{"compound": "α-cristobalite SiO2(101) surface with 4.9 single silanol groups per nm²", "system": "band of the O-H stretch of OH bonded to Hf and Si (one mode per cell) at the reacting site after the step O-H* + Hf(OEt)4 → O-Hf(OEt)3* + EtOH, 1.6 nm² cell", "method": "r2SCAN+rVV10", "remark": "not checked against measurements; the product may have lower forms", "infrared intensity I_⊥ (per cell, field perpendicular to the surface plane) [km/mol]": 24}